* Ca2GaSi (space group Amm2): MS-B86bl (remark: doubtful: it includes the strain energy of another functional's geometry) E$_{form}$ -0.5 eV/atom
* Ta$_{2}$InSe$_{2}$S$_{2}$ (space group Imm2), (1 0 0) facet, film thickness 5.1 Å: DFT-HSE06 calculated band-gap energy 0.0 eV
* BeAg2SnTe4 (space group I-4): BEEF-vdW calculated band-gap energy 0.4 eV
* SrIrGe3 (space group I4mm), (100) surface, 6.7 Å film: DFT-r2SCAN mean nearest-neighbour distance 2.607 Å, extent of the slab's atomic coordinates along the surface normal 4.674 Å, separation of the closest pair of atoms 2.404 Å
* Ba$_{4}$MgZn$_{3}$Ge$_{4}$ (space group Imm2): DFT-PBEsol volume 27 Å3/atom
* SrRuSi$_{3}$ (space group I4mm): DFT-r2SCAN volume 18 Å3/atom
* SrHOI (space group Pnma), (110) surface, 9.2 Å film: DFT-r2SCAN electron affinity (EA) 2.0 eV
* MgZn$_{3}$O$_{4}$ (space group C2/m), (0 0 1) facet, film thickness 11.1 Å: HSEsol IP 6.9 eV
* Ti$_{2}$AlN (space group R3m), neutral vacant Ti site (Va$_{Ti}$) (site 2 of 2), periodic cell with 28 atoms: DFT-r2SCAN mean outward relaxation of the nearest neighbours around the defect 0.059 Å, maximum host-atom displacement 0.085 Å
* Ti$_{3}$S$_{4}$Te$_{2}$ (space group C2/m): optB88-vdW D(E) averaged from about 0.4 eV below to about 0.4 eV above E$_{F}$ 0.406 states/eV per atom
* LaIrSbO (space group P4/nmm), (1 0 0) facet, film thickness 10.5 Å: DFT-r2SCAN mean nearest-neighbour distance 2.448 Å, extent of the slab's atomic coordinates along the surface normal 9.103 Å, separation of the closest pair of atoms 2.337 Å
* Al$_{2}$C (space group P6$_{3}$/mmc), Hg replacing Al (Hg$_{Al}$), substituted fraction x = 1/36: PET-OMat-S (machine-learned potential) ΔE$_{sub}$ 2.2 eV